DFT results

## amorphous SiO2 surface with an OH density of 4.1 nm⁻², reaction MoOF4 → MoOF3* + F* at a full inhibitor layer of (dimethylamino)trimethylsilane (bound by SiMe3(NMe2) + H* → SiC3H9* + C2H7N; 2.8 per nm²), less one molecule per cell,, A = 1.45 nm² per cell
optB88-vdW//r2SCAN+rVV10 results
remark: not checked against measurements; an unconfirmed saddle; one patch of a glass that a learned potential made; the slab has a lower form
transition-state energy (relative to the separated reactants): 0.04 eV
activation barrier (from the adsorbed state): 0.85 eV
shift of the transition-state energy by the inhibitor (inhibited less uninhibited surface, each at its best site): 0.27 eV

## Si3N4 (amorphous, 4.3 NH2 + 4.3 NH per nm²), surface N atom (bonded to 3 Si, and to Hf of the adsorbate; 1.4 Å below the adsorbate-free surface's top heavy atom) beside reacted HfI4 (split into HfI3 (on N) and I (on Si)), areal coverage of 0.86 per square nanometer
HSE06 ΔSCF on r2SCAN+rVV10 geometries results
remark: its lab check passed, but had no case like this; one small patch, and a learned potential made the glass; the surface is metastable, as it has a lower form; other products may be lower
core-level N 1s binding energy (from the vacuum level of the adsorbate-free surface, calibrated to one measured line): 402.03 eV
core-level N 1s binding-energy shift (relative to the substrate's own line): 0.96 eV